Simulation summary

BaCaNb2O6 [Pmmm], on the lattice of BaCaTi2O6 | DFT (PBEsol) | ⟨d<sub>NN</sub>⟩ 2.120 Å | ⟨d⟩ from the Nb site to its 6 NNs 1.967 Å
Pd3Ni4 [R-3m], spins ferromagnetic | DFT (PBEsol) | cell volume per atom 12.4 A^3/atom
RuSi<sub>2</sub> [Fm-3m] | DFT (PBE) (remark: without LO-TO splitting) | ω<sub>max</sub>(Γ) 249 cm-1
Nb<sub>5</sub>C<sub>2</sub>N<sub>3</sub> [C2/m] | DFT (PBEsol) | ΔE<sub>f</sub> -1.01 eV per atom
SrFCl [P4/nmm], with the lattice vectors of BaFCl | GW (G0W0@PBEsol) | calculated VBM–CBM gap 7.86 eV
ZrPtS4 [P2/m], +2.4% uniaxial strain along [010] | GLLB-SC | calculated VBM–CBM gap 0.87 eV
Al<sub>2</sub>Se<sub>3</sub> [P-3m1], uniaxial [1-100] strain of +0.8% | PBE+D3(BJ) (remark: doubtful: the gap is so narrow that the bands may be inverted) | average electron effective mass 0.26 m0
GaN [Fm-3m], on the lattice of AlN | HSE06 hybrid DFT | calculated VBM–CBM gap 2.97 eV; vs measured: unstrained GaN (P63mc): band gap 3.5 eV (bulk)